First-principles data

Compound; Space group; Case; observed; Functional; Conduction band minimum below the vacuum level [eV]
high-temperature hexagonal barium aluminum oxide; -; (0001)-oriented surface, Al termination above 3 O, from the bulk band edges; -; r2SCAN; 1.79
ferroelectric orthorhombic zirconium oxide; -; (010)-oriented surface, O termination above Zr, O and O, from the bulk band edges; ZrO2 (phase not stated): electron affinity = 2.5 eV; r2SCAN; 3.24
orthorhombic sodium tetrabromogallate (NaGaBr4); Pnma; (010)-oriented surface, half a plane of Br termination above NaGaBr2, from the bulk band edges; -; HSE06; 3.35
tetragonal Ta4Rh5Sb5; I-4; (110)-oriented surface, half a plane of Sb termination above Rh, from the bulk band edges; -; r2SCAN; 3.70
orthorhombic CdZnSe2; Pmn21; (100)-oriented surface, CdZnSe2 termination above CdZnSe2, from the bulk band edges; -; HSE06; 4.26
Y2MgSe4; Fd-3m; (111) surface, ending in half a plane of Y over Mg, from the bulk band edges; -; HSE06; 3.29
orthorhombic Rb2SiAs2; Ibam; (130)-oriented surface, Rb termination above As and As, from the bulk band edges; -; r2SCAN+rVV10; 0.71
tetragonal Nb2Ir2InSb; I-42d; (001)-oriented surface, 2 Ir termination above Nb2InSb, from the bulk band edges; -; r2SCAN; 4.15
triclinic Ge8Se7S; P-1; (1-12)-oriented surface, 4 Se termination above Se3S, from the bulk band edges; -; r2SCAN+rVV10; 4.23
CdZn4Se5; I-4m2; (100) surface, ending in CdZn4Se5 over CdZn4Se5, from the bulk band edges; -; r2SCAN; 4.32
orthorhombic BaGa2O3S; Imm2; (100)-oriented surface, Ga2S termination above 2 O, from the bulk band edges; -; HSE06; 2.86
tetragonal LiBeAs; P4/nmm; (100)-oriented surface, half a plane of LiBeAs termination above LiBeAs, from the bulk band edges; -; r2SCAN; 2.98
rhombohedral Ba2CaB6O12; R-3c; (10-110)-oriented surface, O termination above O and O, from the bulk band edges; -; r2SCAN; 1.14
rhombohedral Sr3LaRhO6; R-3c; (10-11)-oriented surface, half a plane of Rh termination above O, from the bulk band edges; -; r2SCAN; 1.74
rhombohedral Ba2La2NiTe2O12; R-3; (10-17)-oriented surface, O termination above O, half a plane of Ni, BaLa, TeO, O and O, from the bulk band edges; -; r2SCAN+U; 2.31
Zn5SeS4; I-4m2; (001) surface, ending in half a plane of Zn over S, Zn, S, Zn, S, Zn and S, from the bulk band edges; -; HSE06; 3.03
rhombohedral Sr3Mn2O8; R-3m; (0001)-oriented surface, Sr termination above 3 O, from the bulk band edges; -; r2SCAN+U; 1.52
monoclinic CuGaTeS; Cc; (010)-oriented surface, Cu termination above TeS, from the bulk band edges; -; r2SCAN; 4.12
orthorhombic HgZn2S3; Fdd2; (100)-oriented surface, S termination above HgZn2S, from the bulk band edges; -; HSE06; 4.39
triclinic CaCrP2O7; P-1; (001)-oriented surface, O termination above O, from the bulk band edges; -; r2SCAN+U; 3.02
La2HfO5; Pnma; (101) surface, ending in half a plane of O over Hf, from the bulk band edges; -; HSE06; 0.99
CaMn(BO3)2; R-3; (10-11) surface, ending in O over half a plane of Ca and B, from the bulk band edges; -; HSE06; 4.05
orthorhombic Ba2Ge2Te5; Pna21; (100)-oriented surface, 2 Te termination above Ba, from the bulk band edges; -; HSE06; 3.26
Gd(NO3)(OH)2; P21; (001) surface, ending in O (out of NO2) over NO (out of NO2) and O, from the bulk band edges; -; HSE06; 4.33